| crystal | functional | remark | log10 of the forward rate constant in s⁻¹ (200 °C) | log10 of the forward rate constant in s⁻¹ (300 °C) | log10 of the forward rate constant in s⁻¹ (400 °C) | log10 of the backward rate constant in s⁻¹ (300 °C) |
|---|---|---|---|---|---|---|
| reaction Mo((CH3)3CN)2(NH3)* → Mo((CH3)3CNH)((CH3)3CN)(NH2)* on Mo/N-terminated β-Mo2N(001) | harmonic transition-state theory on RPBE//rev-vdW-DF2 | the program warned about an electronic state | 2.5 | 4.2 | 5.4 | 4.8 |